ZnS (space group P3m1), ε_biax = +2% in the (11-20) plane | HSE06 hybrid DFT | calculated smallest direct gap 3.181 eV; vs measured: unstrained ZnS (zinc blende, F-43m): band gap 3.68 eV (direct, bulk)
Hf2ZrSSe5 (space group Cm), +1% biaxial strain in the (001) plane | DD-r2SCANH | calculated smallest direct gap 2.165 eV